First-principles data

Compound, Case, Functional, Remark, Result
BPSG with an atomic ratio B:P:Si = 3:2:14 (modeled as Si28B6P4O75), "reaction P=O + NH3 → P(NH2)-OH of one molecule with one P=O bond, at one 1.45 Å bond picked for a low transition state, with the attacked P bonded to O at 1.45, O at 1.56, O at 1.57 and O at 1.58 Å, and the double bond's O to P at 1.45 Å, the 2nd of 2 such", r2SCAN+rVV10, "barely checked against measurements; the glass is a bond-switching model; probably about 0.2 eV too low, to judge by coupled cluster on molecules", barrier height ΔE‡ relative to the infinitely separated molecule and glass 0.97 eV; activation energy Ea from the lowest-energy pre-reaction state at the bond 1.43 eV
clean W(110), "reaction Hf(NMe2)4 → Hf(NMe2)3* + NMe2* (Hf(NMe2)4 = tetrakis(dimethylamido)hafnium) at a full inhibitor layer of butanal (bound by butanal → C4H7O* + ½ H2; 4.0 per nm²), less one molecule per cell,, slab cell with a surface area of 1.48 nm²", r2SCAN+rVV10, not checked against measurements, "transition-state energy relative to the separated reactants -0.85 eV; ETS − EIS, with the adsorbed state as initial state (IS) 0.33 eV; shift of the transition-state energy by the inhibitor, inhibited less uninhibited surface, each at its best site 2.73 eV; energy of the adsorbed products relative to the separated reactants -1.19 eV"
a-SiO2 slab with 4.1 surface OH per nm², "reaction [C2H3O2]* + Mo(CO)6 → [C2H3O2]Mo(CO)5* + CO at a full inhibitor layer of acetic acid (bound by AcOH + OH* → C2H3O2* + H2O; 3.4 per nm²), less one molecule per cell,, slab cell with a surface area of 1.45 nm²", r2SCAN+rVV10, not checked against measurements; one patch of a glass that a learned potential made; the slab has a lower form, "transition-state energy relative to the separated reactants 0.83 eV; ETS − EIS, with the adsorbed state as initial state (IS) 1.48 eV; energy of the adsorbed products relative to the separated reactants 0.28 eV; ΔE, separated reactants → separated products 0.47 eV"
clean Ru(0001), "reaction Hf(NMe2)4 → C8H23HfN4* + H* (by C-H scission; Hf(NMe2)4 = tetrakis(dimethylamido)hafnium) at a full inhibitor layer of hexanethiol (bound by HexSH → C6H13S* + ½ H2; 5.7 per nm²), slab cell with a surface area of 1.57 nm²", r2SCAN+rVV10, "not checked against measurements; from a constrained structure, not a true saddle", "transition-state energy relative to the separated reactants 6.45 eV; ETS − EIS, with the adsorbed state as initial state (IS) 6.94 eV; shift of the transition-state energy by the inhibitor, inhibited less uninhibited surface, each at its best site 10.03 eV"
"NH2/NH-terminated amorphous Si3N4 (4.3 NH2/nm², 4.3 NH/nm²)", "reaction Ru(PhEt)(Et-chd) → Ru(PhEt)* + Et-chd (Ru(PhEt)(Et-chd) = (1-ethyl-1,4-cyclohexadiene)(ethylbenzene)ruthenium) at a full inhibitor layer of acetic acid (bound by AcOH + NH2* → C2H3O2* + NH3; 4.3 per nm²), less one molecule per cell,, slab cell with a surface area of 1.16 nm²", r2SCAN+rVV10, "not checked against measurements; from a constrained structure, not a true saddle; its edge-sharing tetrahedra may be unusually reactive; one patch of a glass that a learned potential made; the slab has a lower form", "transition-state energy relative to the separated reactants 0.93 eV; shift of the transition-state energy by the inhibitor, inhibited less uninhibited surface, each at its best site -0.16 eV"
7 at.% F-doped silica glass (SiOF) modeled as Si36F8O68, "reaction Si-O + HCl → Si-Cl + H-O of one molecule with one Si-O bond, site selected as typical, Si–O distance 1.6 Å, first shell of 3 O and 1 F for the attacked Si and 2 Si for the leaving O, Si–O–Si = 136°", PBE0-D3(BJ) on r2SCAN+rVV10 geometries, "barely checked against measurements; the glass is a bond-switching model; probably about 0.2 eV too low, to judge by coupled cluster on molecules; the highest of 2 saddles", barrier height ΔE‡ relative to the infinitely separated molecule and glass 1.72 eV; activation energy Ea from the lowest-energy pre-reaction state at the bond 0.79 eV
"bare tetragonal W2N(001), of the β-Mo2N type", "reaction H2 → H* + H* (with one H going to the surface's N), 1.46 nm² cell", rev-vdW-DF2//r2SCAN+rVV10, r2SCAN+rVV10 missed its lab check on barriers; its electronic state is in doubt; the slab has a lower form, transition-state energy relative to the separated reactants 0.60 eV
"P-doped silica glass (PSG, atomic P/Si = 1/8, Si32P4O74 supercell)", "reaction P-O + NH3 → P-NH2 + H-O of one molecule with one P-O bond, for cleavage of one 1.58 Å bond chosen for its low final-state energy, with attack on P bound to 4 O and the leaving O bridging 1 P and 1 Si at 147°", PBE0-D3(BJ) on r2SCAN+rVV10 geometries, "barely checked against measurements; the glass is a bond-switching model; probably about 0.2 eV too low, to judge by coupled cluster on molecules; the highest of 2 saddles; the H passes by way of another atom; a higher saddle may lie on the way", barrier height ΔE‡ relative to the infinitely separated molecule and glass 1.14 eV
bare Pt(111), "reaction RuCp2 → C10H9Ru* + H* (by C-H scission; RuCp2 = bis(cyclopentadienyl)ruthenium), 1.07 nm² cell", RPBE//r2SCAN+rVV10, r2SCAN+rVV10 missed its lab check on barriers; a higher saddle may lie on the way; its electronic state is in doubt, transition-state energy relative to the separated reactants 1.69 eV
amorphous Al2O3 with 7.2 OH per nm², "reaction [C4H7O2]* + Mo(CO)6 → [C4H7O2]Mo(CO)5* + CO at a full inhibitor layer of butanoic acid (bound by nPrCOOH + OH* → C4H7O2* + H2O; 4.5 per nm²), less one molecule per cell,, 1.11 nm² cell", HSE06-D3(BJ)//r2SCAN+rVV10, not checked against measurements; an unconfirmed saddle; one patch of a glass that a learned potential made; the reference layer relaxed to a lower form; the slab has a lower form, "transition-state energy relative to the separated reactants 0.87 eV; ETS − EIS, with the adsorbed state as initial state (IS) 1.75 eV"
a-HfO2 slab with 6.7 surface OH per nm², "reaction HfCl4 → HfCl3* + Cl* at a full inhibitor layer of (dimethylamino)trimethylsilane (bound by SiMe3(NMe2) + H* → SiC3H9* + C2H7N; 2.5 per nm²), slab cell with a surface area of 1.19 nm²", ωB97M-V//r2SCAN+rVV10, "not checked against measurements; a higher saddle may lie on the way; from a constrained structure, not a true saddle; one patch of a glass that a learned potential made", "transition-state energy relative to the separated reactants -1.42 eV; ETS − EIS, with the adsorbed state as initial state (IS) 0.16 eV; shift of the transition-state energy by the inhibitor, inhibited less uninhibited surface, each at its best site 1.13 eV"
a-TiO2 slab with 4.1 surface OH per nm², "reaction O-H* + Ru(EtCp)2 → O-Ru(EtCp)* + EtCpH (Ru(EtCp)2 = bis(ethylcyclopentadienyl)ruthenium) at a full inhibitor layer of (dimethylamino)trimethylsilane (bound by SiMe3(NMe2) + H* → SiC3H9* + C2H7N; 3.4 per nm²), less one molecule per cell,, slab cell with a surface area of 1.46 nm²", HSE06-D3(BJ)//r2SCAN+rVV10, not checked against measurements; one patch of a glass that a learned potential made, "transition-state energy relative to the separated reactants 1.26 eV; ETS − EIS, with the adsorbed state as initial state (IS) 2.30 eV; shift of the transition-state energy by the inhibitor, inhibited less uninhibited surface, each at its best site 0.92 eV; energy of the adsorbed products relative to the separated reactants 0.26 eV; ΔE, separated reactants → separated products 1.51 eV"
TiN(100) (clean surface), "reaction [C6H6N]* + MoCp2H2 → H* + [C6H6N]MoH(C5H5)2 (MoCp2H2 = bis(cyclopentadienyl)dihydridomolybdenum) at a full inhibitor layer of aniline (bound by aniline → C6H6N* + ½ H2; 4.5 per nm²), slab cell with a surface area of 1.78 nm²", rev-vdW-DF2//r2SCAN+rVV10, "not checked against measurements; from a constrained structure, not a true saddle; its electronic state is in doubt", "transition-state energy relative to the separated reactants 4.71 eV; ETS − EIS, with the adsorbed state as initial state (IS) 5.18 eV"
a-Hf2Si2O5N2, "reaction Hf-N + H2O → Hf-OH + H-N of one molecule with one Hf-N bond, for a representative 2.08 Å Hf–N bond, attacked Hf coordinated by 5 O and 2 N, leaving N by 1 Si and 2 Hf at 106° and 122° to the bond", r2SCAN+rVV10, "barely checked against measurements; a learned potential made the glass; other bonds change too; probably about 0.2 eV too low, to judge by coupled cluster on molecules; the search is unsure in glasses with a metal; the attacked bond doesn't fully break", barrier height ΔE‡ relative to the infinitely separated molecule and glass 0.78 eV
clean Cu(111), "reaction [C4H9S]* + HfI4 → I* + [C4H9S]HfI3 at a full inhibitor layer of butanethiol (bound by BuSH → C4H9S* + ½ H2; 6.1 per nm²), less one molecule per cell,, slab cell with a surface area of 1.48 nm²", rev-vdW-DF2//r2SCAN+rVV10, "not checked against measurements; from a constrained structure, not a true saddle", "transition-state energy relative to the separated reactants 1.09 eV; ETS − EIS, with the adsorbed state as initial state (IS) 1.64 eV"
amorphous SiOₓ with x = 1.75 (modelled as Si40O70), "reaction Si-O + NH3 → Si-NH2 + H-O of one molecule with one Si-O bond, at one 1.61 Å bond picked as typical, with the attacked Si bonded to 4 O, and the leaving O to 2 Si at an angle of 142° to the bond", r2SCAN on r2SCAN+rVV10 geometries, "barely checked against measurements; the glass is a bond-switching model; probably about 0.2 eV too low, to judge by coupled cluster on molecules", barrier height ΔE‡ relative to the infinitely separated molecule and glass 1.88 eV
OSG (SiCOH) with two methyl groups per three Si atoms (modeled as Si27C18O45H54), "reaction Si-CH3 + H2 → Si-H + CH4 of one molecule with one Si-CH3 bond, scission of a representative 1.83 Å bond, with 3 O and 1 C around the attacked silicon and 3 H and 1 Si around the leaving carbon, whose other bonds lie 109°, 111° and 112° from it", rev-vdW-DF2 on r2SCAN+rVV10 geometries, "barely checked against measurements; the glass is a bond-switching model; other bonds change too; probably about 0.2 eV too low, to judge by coupled cluster on molecules", barrier height ΔE‡ relative to the infinitely separated molecule and glass 2.93 eV; activation energy Ea from the lowest-energy pre-reaction state at the bond 2.98 eV
amorphous MoO3 with 4.1 OH per nm² (a model of molybdenum's native oxide), "reaction Hf(NMe2)4 → Hf(NMe2)3* + NMe2* (Hf(NMe2)4 = tetrakis(dimethylamido)hafnium) at a full inhibitor layer of ethanol (bound by EtOH + OH* → C2H5O* + H2O; 3.4 per nm²), less one molecule per cell,, 1.46 nm² cell", optB88-vdW//r2SCAN+rVV10, "not checked against measurements; from a constrained structure, not a true saddle; one patch of a glass that a learned potential made", "transition-state energy relative to the separated reactants -1.89 eV; shift of the transition-state energy by the inhibitor, inhibited less uninhibited surface, each at its best site -0.52 eV"
clean Si(001)-2×1, "reaction PH3(g) → PH2* + H* (dissociative adsorption) at neighbouring atoms of two dimers in one row (bare Ge and bare Ge), 2.36 nm² cell", HSE06-D3(BJ)//r2SCAN+rVV10, r2SCAN+rVV10 missed its lab check on barriers; a higher saddle may lie on the way; the path was followed in a higher electronic state, transition-state energy relative to the separated reactants -0.22 eV; backward reaction barrier 1.29 eV
amorphous SiO_x network with stoichiometry x = 1.5 (represented by Si44O66), "reaction Si-Si + HF → Si-F + H-Si of one molecule with one Si-Si bond, one 2.33 Å bond screened for low saddle-point energy, nearest neighbours 2 O plus 2 Si for the attacked Si and 2 O plus 2 Si for the leaving Si, whose remaining bonds lie 101°, 111° and 122° from this one", PBE0-D3(BJ) on r2SCAN+rVV10 geometries, "barely checked against measurements; the glass is a bond-switching model; probably about 0.2 eV too low, to judge by coupled cluster on molecules; the highest of 2 saddles", barrier height ΔE‡ relative to the infinitely separated molecule and glass 0.84 eV; activation energy Ea from the lowest-energy pre-reaction state at the bond 1.18 eV
bare C54-TiSi2(001), "reaction Ru(tmm)(CO)3 → Ru(tmm)(CO)2* + CO* (Ru(tmm)(CO)3 = tricarbonyl(trimethylenemethane)ruthenium) at a full inhibitor layer of butanethiol (bound by BuSH → C4H9S* + H*; 5.1 per nm²), less one molecule per cell,, 1.57 nm² cell", rev-vdW-DF2//r2SCAN+rVV10, "not checked against measurements; from a constrained structure, not a true saddle; the slab has a lower form", "transition-state energy relative to the separated reactants 0.97 eV; ETS − EIS, with the adsorbed state as initial state (IS) 1.32 eV; shift of the transition-state energy by the inhibitor, inhibited less uninhibited surface, each at its best site 3.23 eV"
"OH-containing amorphous SiO2 (OH/Si molar ratio 1/6, cell composition Si36O75H6)", "reaction Si-OH + NH3 → Si-NH2 + H2O of one molecule with one Si-OH bond, single typical site, bond length 1.61 Å, target Si coordination: 4 O, leaving O coordination: 1 H and 1 Si, angle to the bond at O: 119°", r2SCAN+rVV10, "barely checked against measurements; the glass is a bond-switching model; probably about 0.2 eV too low, to judge by coupled cluster on molecules", barrier height ΔE‡ relative to the infinitely separated molecule and glass 1.26 eV; activation energy Ea from the lowest-energy pre-reaction state at the bond 1.71 eV
bare Mo(110), "reaction TaCl5 → TaCl4* + Cl* at a full inhibitor layer of (dimethylamino)trimethylsilane (bound by SiMe3(NMe2) → SiC5H14N* + ½ H2; 2.0 per nm²), 1.54 nm² cell", rev-vdW-DF2//r2SCAN+rVV10, "not checked against measurements; the inhibitors move aside, over an unknown barrier; the top may be a constrained point on the way into the layer", transition-state energy relative to the separated reactants -0.48 eV
"hydrogenated amorphous silicon carbonitride (a-SiCN:H, 39 at.% H, Si36N22C28H54 cell)", "reaction Si-CH3 + NH3 → Si-NH2 + CH4 of one molecule with one Si-CH3 bond, attack on Si bonded to 2 N and 2 C, cleaving one 1.85 Å bond to C that carries 3 H and 1 Si, at 108°, 110° and 114° to that bond, site chosen for low product energy", r2SCAN on r2SCAN+rVV10 geometries, "barely checked against measurements; the glass is a bond-switching model; probably about 0.2 eV too low, to judge by coupled cluster on molecules", barrier height ΔE‡ relative to the infinitely separated molecule and glass 3.66 eV; activation energy Ea from the lowest-energy pre-reaction state at the bond 3.76 eV